DFT results

An In atom (bonded to 5 O and 1 H; to 6 O without the defect; 2.13 Å from the defect) at an O vacancy holding one H (charge +1; as H on metal; the missing O was bonded to 1 In, 1 Ga and 1 Zn; nearest metals Ga at 1.8 Å, Zn at 1.9 Å, In at 2.2 Å, Zn at 3.2 Å and Ga at 3.2 Å) in amorphous InGaZnO<sub>4</sub> generated with a cooling rate of 270 K/ps was studied in LAK on r2SCAN geometries (remark: such values missed their lab check, which had only other elements; a learned potential made the glass), where its C_Q (e²qQ/h) of ¹¹⁵In equals 204 MHz.
An In atom (bonded to 5 O at 2.06 to 2.28 Å) in In-Ga-Zn oxide (amorphous, 4:2:3 metal atomic ratio) (melt-quench model no. 3, without defects) was studied in r2SCAN with semicore states (remark: such values missed their lab check, which had only other elements; a learned potential made the glass), where its C_Q (e²qQ/h) of ¹¹⁵In equals 346 MHz.
Within LAK on r2SCAN geometries, an In atom (bonded to 6 O; 3.23 Å from the defect) at interstitial H (charge -1; as H on metal; nearest metals In at 1.9 Å, In at 2.0 Å, In at 2.7 Å, Zn at 2.9 Å and In at 3.2 Å) in In-Ga-Zn oxide (amorphous, 3:1:1 metal atomic ratio) (remark: such values missed their lab check, which had only other elements; a learned potential made the glass; usually not the lowest form at this charge; includes a lasting rearrangement of the glass) is found to have a C_Q (e²qQ/h) of ¹¹⁵In of 324 MHz.
An In atom (bonded to 6 O at 2.12 to 2.30 Å) (the lower in coupling of 2 such) in amorphous InZnO_x (In/Zn = 1/3) (melt-quench model no. 3, without defects) was studied in HSE06 on r2SCAN geometries (remark: such values missed their lab check, which had only other elements; a learned potential made the glass), where its C_Q (e²qQ/h) of ¹¹⁵In equals -76 MHz.